DFT results

an O vacancy near the interface of amorphous HfO2 on amorphous In3GaZn2O8 (1.7 Å into the amorphous In3GaZn2O8 from interface 1, at a site bonded to 1 Ga + 2 In + 1 Zn) was studied in r²SCAN (remark: one site in one model; one charge is only metastable; the glass itself may hold the carrier; a nearby site is lower; a lower state of another sort isn't counted; a lower structure may be missing; the same calculation in HSE06 missed its lab check), where its ε(+2/+1) − E_VBM, a-In₃GaZn₂O₈ equals 1.27 eV.